First-principles data

Task: estimate the r²SCAN result for a neutral Ir vacancy (V$_{Ir}$) in Ba$_4$Ir$_3$O$_{10}$ (space group P2$_1$/c) (Wyckoff position 2a at (0, 0, 0), Ir-rich limit).
Answer: E$_{form}$ 0.62 eV

Q: What does r²SCAN give for the (101) face of Ba(NH$_3$)(BH$_4$)$_2$ (space group Pnma) (2 H termination above half a plane of H and H)?
A: The vertical relaxation of surface hydrogen (negative towards the centre of the slab) is -0.01 Å.

Q: What does r2SCAN+rVV10 give for Zr$_3$NbSe$_8$ (space group R-3m)?
A: The theoretical energy band gap of an isolated layer is 0.00 eV.

Q: What does r²SCAN give for a defect pair of a Zn-on-Ga substitution and an As-on-N substitution (Zn$_{Ga}$–As$_{N}$) in GaN (remark: As_N–Zn_Ga can rearrange into a lower defect)?
A: The pairing energy (> 0 is attractive) for (As$_{N}$-Zn$_{Ga}$)$^{+}$ formed from As$_{N}^{+}$ + Zn$_{Ga}^{0}$ is 1.03 eV, the pairing energy (> 0 is attractive) for (As$_{N}$-Zn$_{Ga}$)$^{0}$ formed from As$_{N}^{+}$ + Zn$_{Ga}^{-}$ is 1.10 eV and the pairing energy (> 0 is attractive) for (As$_{N}$-Zn$_{Ga}$)$^{-}$ formed from As$_{N}^{0}$ + Zn$_{Ga}^{-}$ is 0.13 eV.

Q: What does r2SCAN+rVV10 with HSE06 band edges give for a K-on-In substitution (K$_{In}$) in InP (Δμ at the growth limit of lowest defect ΔH$_f$) (remark: further charges may be stable)?
A: The formation energy in the 0 charge state with the Fermi level at the valence band maximum is 3.47 eV, the formation energy in the -1 charge state with the Fermi level at the valence band maximum is 4.24 eV and the formation energy in the -2 charge state with the Fermi level at the valence band maximum is 5.28 eV.

Task: estimate the r2SCAN with HSE06 band edges result for a N-on-O substitution (N$_{O}$) in KNd(SO$_4$)$_2$·H$_2$O (space group P2$_1$/c) (on the 4e position, fractional coordinates 0.3, 0.54, 0.53).
Answer: zero-phonon energy for electron capture at a centre of charge 0 4.01 eV, lattice relaxation energy for electron capture by the 0 charge state 1.59 eV, mean phonon energy ħω for electron capture at q = 0 67 meV, lower limit of the Huang-Rhys parameter for electron capture at q = 0 23.8, classical barrier for nonradiative electron capture in the 0 charge state 0.92 eV and peak emission energy E$_{em}$ for electron capture at charge 0 (if radiative) 2.42 eV

Task: estimate the r²SCAN result for the (100) surface of BaAl4Sb2O12 (space group I4/m) (ending in half a plane of Ba over 2 O).
Answer: energy of occupied surface states above the valence band maximum 1.29 eV, offset of the empty surface band minimum below the bulk CBM 1.67 eV and mean in-plane tensile surface stress 1.6 N/m

Task: estimate the r²SCAN result for the (0001) face of Ti$_2$PtAuAl$_2$ (space group P-6m2) (Ti termination above PtAl).
Answer: workfunction 3.26 eV